Formula & Space group & Case & observed & Theory & Remark & Result \\
\hline
hexagonal tantalum disilicide (TaSi$_{2}$) & P6$_{4}$22 & (10-12) surface, outer planes as cut: TaSi/Ta/TaSi/Si at depths of 0.0/0.5/0.9/1.3 Å & TaSi2 (P6222): work function = 4.71 eV (298 K) & r2SCAN+rVV10//rev-vdW-DF2 & not checked against measurements & E$_{vac}$ − E$_{F}$ 4.1 eV \\
coincidence interface of Cu(111) with Ta-terminated rock-salt TaN(111) & - & 13:9 coincidence cell, rotation angle 13.9°, TaN strained by -2.3% and -2.3% & - & DFT-PBEsol & the same calculation in r2SCAN missed its lab check; an idealized interface; the partner has distorted & adhesion energy 4.32 J m⁻² \\
aqueous cleavage of the Si-O bond of Si(OH)3-OH by two HF & - & 1 M pre-complexed etchant, +3 explicit H2O, associative route & - & ωB97M-V/SMD//B3LYP-D4 & this method missed its lab check & gas-phase electronic contribution to ΔG‡ at 25 °C -30.0 kJ mol⁻¹; continuum solvation correction ΔΔG_solv to the free-energy barrier at 25 °C 14.8 kJ mol⁻¹; ZPE contribution to ΔG‡ at 25 °C 14.9 kJ mol⁻¹; thermal enthalpy component of the free energy barrier at 25 °C -3.2 kJ mol⁻¹; -TΔS term in the Gibbs free energy barrier at 25 °C 59.1 kJ mol⁻¹ \\
Ruddlesden-Popper Sr2TiO4 & - & (001) film clamped to the lattice of SrVO3, space group I4/mmm, the ideal Ruddlesden-Popper cell's axes a ≤ b & - & DFT-PBEsol & the same calculation in r2SCAN+rVV10 missed its lab check; r2SCAN+rVV10 missed a lab check of how strain shifts anatase's soft mode & polar soft-mode frequency ω$_{SM}$ along a 159 cm^-1; soft-mode frequency ω$_{s}$ in the b direction 159 cm^-1; soft-mode frequency along the c axis 210 cm^-1; fractional soft-mode contribution to ε$_{ion}$ along a 0.51; soft-mode share of the b-axis lattice permittivity 0.51; soft-mode fraction of the ionic dielectric tensor component ε$_{ion}$,cc 0.35 \\
amorphous organosilica (SiCOH) with a quarter of its siloxane linkages replaced by Si-CH$_{2}$-Si (represented by Si$_{32}$C$_{16}$O$_{48}$H$_{32}$) & - & one CO molecule, lowest-energy site in one cell, centered 3.26 Å from the nearest atom of the pristine glass, shortest contact O–H 3.07 Å & - & PBE0-D3(BJ) on r2SCAN+rVV10 geometries & not checked against measurements; the glass is a bond-switching model & solution energy E$_{sol}$ (gas-phase reference, negative = bound) -0.30 eV \\
gas-phase ion-pair formation e⁻ + Hf(EtCp)(NMe2)3 → Hf(NMe2)3⁺ + EtCp⁻ + e⁻ & - & - & - & PBE0-D3(BJ)//ωB97X-D3(BJ) & not checked against measurements & minimum energy thermochemically required for the reaction at 0 K 7.80 eV \\
elementary step CH$_{3}$N(CH)CHCHNCH$_{3}$* → CH$_{3}$NCHCH* + CH$_{3}$NCH* on CoSi(100) with mixed Co/Si termination & - & - & - & harmonic transition-state theory on RPBE//rev-vdW-DF2 & - & log10 of the forward rate constant in s⁻¹ at 200 °C -2.1; log10 of the forward rate constant in s⁻¹ at 300 °C 0.5; log10 of the forward rate constant in s⁻¹ at 400 °C 2.3; log10 of the backward rate constant in site⁻¹ s⁻¹ at 300 °C and unit coverages -3.3 \\
zinc-blende Si$_{0.5}$Ge$_{0.5}$ & F-43m & Cd at the Si position, ordered compound, not a random alloy, M$_{tot}$(q = 0) = 2 μB, M$_{tot}$(q = -1) = 1 μB & - & DD-r2SCAN & the spin is unsure; such barriers missed their lab check, and real ones can be far lower & Marcus-theory energy barrier to electron capture, initial charge 0 1.92 eV; E$_{b}$ (Marcus), hole capture, q = -1 0.15 eV \\
reduced-density amorphous InGaZnO$_{4}$ (ρ = 4.75 g cm⁻³) & - & Zn atom (bonded to 4 O; 2.58 Å from the defect) at interstitial H (charge +1; as a hydroxyl; nearest metals Zn at 2.5 Å, Ga at 2.6 Å, Zn at 2.6 Å, In at 2.6 Å and In at 2.8 Å) & - & LAK on r2SCAN geometries & such values missed their lab check; a learned potential made the glass; the sign means little, as η is near 1 & ⁶⁷Zn NMR quadrupolar coupling parameter C_Q 15.3 MHz \\
the gas-phase dissociation NbH3 → NbH2 + H & - & - & - & CCSD(T)//ωB97X-D3(BJ) & not checked against measurements; a structure keeps a stray imaginary mode & bond dissociation energy D_0 2.73 eV \\
a free-standing (101) film of 8 cation layers cut from polar orthorhombic (Pca21) ZrO2 & - & polar axis c, in-plane lattice relaxed, with areas as cut, bare, faces named by its polarization as cut & - & LDA on r2SCAN+rVV10 geometries & not checked against measurements; the film left that phase as it relaxed, and what it became depends on the search & surface excess energy per unit area relative to the parent crystal, averaged over both sides 1.875 J m⁻²; energy above the bulk monoclinic (P21/c) polymorph 582.4 meV per cation; vacuum level of the positively polarized surface relative to the negatively polarized surface -0.96 eV \\
SiH$_{3}$(NiPr$_{2}$) adsorbate on monoclinic HfO$_{2}$(001) bearing 7.6 bridging F per nm² from fluorination & - & molecular adsorption, coverage 0.95 nm⁻² & - & RPBE-D3//r2SCAN+rVV10 & not checked against measurements; one of several forms of this termination; the surface is metastable, as it has a lower form & adsorption energy, defined as E(adsorbate/surface) − E(surface) − E(free adsorbate) -0.84 eV \\
gas-phase ion-pair formation e⁻ + BMe3(OH2) → BMe2(OH2)⁺ + CH3⁻ + e⁻ & - & - & - & CCSD(T)//ωB97X-D3(BJ) & not checked against measurements & minimum energy thermochemically required for the reaction at 0 K 8.85 eV \\
isolated system of one neutral boron atom and one neutral zinc atom & - & most stable electronic state found within the spin-unrestricted approach & - & scalar-relativistic ωB97M-V & unlike r2SCAN's & difference between the numbers of majority- and minority-spin electrons at 1.5 Å 1; difference between the numbers of majority- and minority-spin electrons at 1.6 Å 1 \\
antiparallel bilayer HfS$_{2}$ with AbC AcB stacking & - & ε$_{xx}$ = ε$_{yy}$ = +2%, atomic planes listed from the bottom, A/B/C for anions and a/b/c for cations & - & optB86b-vdW & not checked against measurements; sensitive to the choice of valence shells & interlayer gap Δz between the interfacial atomic planes 3.032 Å \\
silicon (Si) & - & substitutional Ag, charge -1, spin 1, about C3v symmetry, nucleus: Si with 4 Si at 2.36 Å, 7.69 Å from the atom with the most spin, mean of 6 alike & - & DFT-HSE06 & the ground state is unsure; the isotropic part lacks core polarization & ²⁹Si a$_{iso}$ -4.44 MHz; anisotropic ²⁹Si hyperfine constant b (A∥ = a + 2b) -0.94 MHz \\
an isolated pair of neutral Sc and I atoms & - & lowest electronic state found, relative to the separate atoms & - & scalar-relativistic MP2 & not checked against measurements & interaction energy ΔE$_{int}$ at 0.7 Å 630.7 eV; interaction energy ΔE$_{int}$ at 0.8 Å 401.4 eV; interaction energy ΔE$_{int}$ at 0.9 Å 268.7 eV; interaction energy ΔE$_{int}$ at 1 Å 183.9 eV; interaction energy ΔE$_{int}$ at 1.1 Å 125.8 eV; interaction energy ΔE$_{int}$ at 1.2 Å 85.24 eV \\
bare Ru(0001) & - & C atom (in CH3; bonded to 3 H, and to 3 Ru of the surface) of reacted AlMe2(OiPr) (split into C4H10AlO (on Ru) and CH3 (on Ru)), coverage 0.99 per nm² & - & r2SCAN ΔSCF on r2SCAN+rVV10 geometries & its lab check passed, but had no case like this; other products may be lower & Fermi-referenced C 1s XPS binding energy calibrated to a single measured peak 284.15 eV \\
hydroxyl-terminated α-Al$_{2}$O$_{3}$(0001) at a bridging OH coverage of 15.3 nm⁻² & - & F atom (in F5Mo; bonded to Mo; accepting an H bond from O; one of 4 alike) of the adsorbed product of the step O-H* + MoF6 → O-MoF5* + HF, surface coverage 0.73 nm⁻² & - & r2SCAN on r2SCAN+rVV10 geometries & the product may have lower forms; less sure, as electrons probably drifted into a level that the hole pulls down & Bader charge on F in the core-hole state, including the charge of the hole 0.03 e; ΔN$_{Bader}$ of the adsorbate (core-hole state minus ground state, overestimates charge transfer) 0.27 \\
amorphous mixed oxide of indium, gallium and zinc in the atomic proportions 4:1:1 & - & O atom (bonded to 3 In and 1 Ga at 1.89 to 2.23 Å), undefected host, quenched structure no. 3 & - & DFT-r2SCAN & such values missed their lab check; a learned potential made the glass & ¹⁷O quadrupolar coupling constant C_Q -1.92 MHz; quadrupolar asymmetry parameter η$_{Q}$ 0.74 \\
wurtzite-structure ZnO with 50% of its cation sites occupied by Mg & - & (0001) thin film, in-plane biaxial strain -2%, one Zn$_{24}$Mg$_{24}$O$_{48}$ quasirandom supercell, homogeneous ferroelectric switching along the path through the planar h-BN-like configuration & - & HSE06 on r2SCAN+rVV10 geometries & not checked against measurements & polarization reversal barrier 334.0 meV per formula unit \\
platinum (Pt) & - & substitutional Al & - & RPBE & the same calculation in PBEsol missed its lab check & isotropic elastic dipole (positive for lattice expansion) -2.9 eV \\
magnesium oxide (MgO) & - & complex formed by N at the O position and F at the O position, ground-state structure at each charge state q & - & DFT-r2SCAN & the supercell may bias an open shell's anisotropy; not checked against measurements & minimum principal component of the elastic dipole tensor, charge state +1, Fermi level at the valence band maximum (positive for expansion) 3.0 eV; intermediate principal value of the elastic dipole tensor (positive = expansive) for charge state +1, Fermi level at the VBM 5.0 eV; maximum principal elastic dipole, charge +1, E$_{F}$ − E$_{VBM}$ = 0 (positive for expansion) 7.8 eV \\
an isolated pair of neutral In and Ba atoms & - & lowest electronic state found, classical scattering by the repulsive part of the potential, In striking Ba at rest, by laboratory energy & - & scalar-relativistic r2SCAN & not checked against measurements & cross-section for nuclear stopping at an energy of 184 eV 539 eV Å²; cross-section for nuclear stopping at an energy of 551 eV 1010 eV Å²; cross-section for nuclear stopping at an energy of 1836 eV 1910 eV Å²; cross-section for nuclear stopping at an energy of 5508 eV 3070 eV Å² \\
CH$_{2}$CH$_{2}$CH$_{2}$CH$_{2}$CH$_{2}$CH$_{2}$CH$_{2}$CH$_{2}$ ring adsorbed on Rh(211) & - & - & - & rev-vdW-DF2 & this method missed its lab check & energy of adsorption (negative = exothermic) -0.97 eV; ΔE$_{form}$ (ref. CH$_{4}$(g) and H$_{2}$(g)) 4.50 eV \\
rutile tin dioxide & P4$_{2}$/mnm & Al at the Sn position, ground-state structure at each charge state q & - & DD-r2SCAN & the supercell may bias an open shell's anisotropy; not checked against measurements & minimum principal component of the elastic dipole tensor, charge state +1, Fermi level at the valence band maximum (positive for expansion) -9.3 eV; intermediate principal value of the elastic dipole tensor (positive = expansive) for charge state +1, Fermi level at the VBM -7.1 eV; maximum principal elastic dipole, charge +1, E$_{F}$ − E$_{VBM}$ = 0 (positive for expansion) -5.3 eV \\
one N atom replacing one O atom in amorphous In-Ga oxide (In:Ga atomic ratio 1:1) & - & parent site O, CN = 3: Ga (1.83 Å), In (2.11 Å), In (2.16 Å) & - & DD-PBE0 & a learned potential made the glass; not checked against measurements, and a related check on crystals missed; a single hole may be bound too weakly; one site in one model & effective Hubbard correlation energy U of the defect 0.16 eV \\
gas-phase dissociation AgMe⁺ → Ag⁺ + CH3 & - & - & - & ωB97M-V//ωB97X-D3(BJ) & not checked against measurements & E$_{diss}$ at 0 K 1.02 eV \\
isolated system of one neutral rhodium atom and one neutral tungsten atom & - & positive sign corresponds to δ+ on W, lowest electronic state obtained & - & scalar-relativistic r2SCAN & - & dipole moment function μ(R) at R = 0.4 Å -0.21 D; dipole moment function μ(R) at R = 0.45 Å 0.51 D; dipole moment function μ(R) at R = 0.5 Å 0.71 D; dipole moment function μ(R) at R = 0.6 Å 0.37 D; dipole moment function μ(R) at R = 0.7 Å 0.08 D; dipole moment function μ(R) at R = 0.8 Å 1.20 D \\
amorphous SiO$_{2}$ surface model (OH coverage = 4.1 nm⁻²) & - & band of the bend of CH bonded to two C and Hf (the 4th highest in wavenumber of 5 such; 2 modes per cell) at the reacting site before the step O-H* + O-Hf(C5H5)(NMe2)2* → (O)2Hf(C5H5)(NMe2)* + HNMe2 (earlier: HfCp(NMe2)3 binds at O-H and loses NMe2 as HNMe2), cell covering 1.5 square nanometres & - & r2SCAN+rVV10 & such values missed their lab check in r2SCAN+rVV10; one small patch, and a learned potential made the glass & harmonic vibrational frequency of the band's lowest mode 907 cm^-1; harmonic frequency ω of the band's highest-frequency mode 920 cm^-1 \\
InGaZnO4 (R3m) with Ge on 6.25% of the Ga sites (7.7×10²⁰ cm⁻³) & - & crystal with Ga and Zn in separate layers, periodic array of neutral dopants, at the undoped r2SCAN lattice, no spin-orbit coupling & - & TASK on r2SCAN geometries & not checked against measurements & height of the Fermi level above the conduction band bottom for rigid-band doping of the pure crystal to the same free-electron density 0.918 eV; DOS(E$_{F}$) of the pristine host under equivalent rigid-band electron doping 1.5e+21 per eV per cm³ \\
monoclinic ordered In$_{0.125}$Al$_{0.875}$N & Cm & Be at the In position, ordered alloy & - & DD-RSH-CAM & a lower state may be missing; this method missed its lab check on levels & ZPL energy for electron capture by the 0 charge state 3.51 eV; structural relaxation energy after a defect of charge 0 captures an electron 1.24 eV; mean phonon energy ħω for electron capture at q = 0 65 meV; lower bound on the electron–phonon coupling strength (Huang–Rhys S) for electron capture at defect charge 0 19.0; classical CC-diagram barrier to nonradiative electron trapping by a defect of charge 0 1.04 eV; luminescence band maximum for radiative capture of an electron by the defect with charge 0 2.27 eV \\